Simulation summary

DFT-r2SCAN run on CeIrCoO₆ (#149) (remark: without LO-TO splitting) finished: maximum zone-center phonon frequency (no LO-TO splitting) = 682 cm-1
PET-OMAD-S (machine-learned potential) run on AgInS₂ (#156) (remark: without LO-TO splitting) finished: maximum zone-center phonon frequency (no LO-TO splitting) = 337 cm-1
DFT-HSE06 run on GaAlNP (#156) (remark: without LO-TO splitting) finished: maximum zone-center phonon frequency (no LO-TO splitting) = 743 cm-1
DFT-r2SCAN run on InPS₃ (#71) (remark: without LO-TO splitting) finished: maximum zone-center phonon frequency (no LO-TO splitting) = 640 cm-1
DFT-PBEsol run on NaLiTa₂S₄ (#164), (0001)-plane biaxial strain: -1.5% (remark: without LO-TO splitting) finished: maximum zone-center phonon frequency (no LO-TO splitting) = 442 cm-1
DFT-PBEsol run on TiGeSi2O8 (Immm), +1.6% biaxial strain in the (001) plane (remark: without LO-TO splitting) finished: maximum zone-center phonon frequency (no LO-TO splitting) = 864 cm-1
PET-OMAD-S+D3(BJ) (machine-learned potential) run on NaLiIn₂Se₄ (#82) (remark: without LO-TO splitting) finished: maximum zone-center phonon frequency (no LO-TO splitting) = 335 cm-1
MACE-MPA-0+D3(BJ) (machine-learned potential) run on HfZr₂S₃Se₃ (#156) (remark: without LO-TO splitting) finished: maximum zone-center phonon frequency (no LO-TO splitting) = 309 cm-1
vdW-DF2 run on Ca₃BiBrCl₂ (#123) (remark: without LO-TO splitting) finished: maximum zone-center phonon frequency (no LO-TO splitting) = 242 cm-1
DFT-r2SCAN run on K₂GaH₅ (#123) (remark: without LO-TO splitting) finished: maximum zone-center phonon frequency (no LO-TO splitting) = 1472 cm-1
DFT-HSE06 run on CaOsPtSi₂ (#119) (remark: without LO-TO splitting) finished: maximum zone-center phonon frequency (no LO-TO splitting) = 451 cm-1
r²SCAN+D3(BJ) run on Zn₂SiGeSe₆ (#146), -0.75% uniaxial deformation along [0001] (remark: without LO-TO splitting) finished: maximum zone-center phonon frequency (no LO-TO splitting) = 360 cm-1
DFT-r2SCAN run on SbAsBi₆ (#160) (remark: without LO-TO splitting) finished: maximum zone-center phonon frequency (no LO-TO splitting) = 162 cm-1
DFT-r2SCAN run on MgTiRuIr (#216), (111) biaxial strain, ε_∥ = +2%, ε_⊥ = 0 (remark: without LO-TO splitting) finished: maximum zone-center phonon frequency (no LO-TO splitting) = 336 cm-1
EAM (force field) run on TiNi₄Pt (#216) (remark: without LO-TO splitting) finished: maximum zone-center phonon frequency (no LO-TO splitting) = 437 cm-1
SevenNet-0 (machine-learned potential) run on Co₂Ni₃Ag (#123), (001)-plane biaxial strain: -0.75% (remark: without LO-TO splitting) finished: maximum zone-center phonon frequency (no LO-TO splitting) = 269 cm-1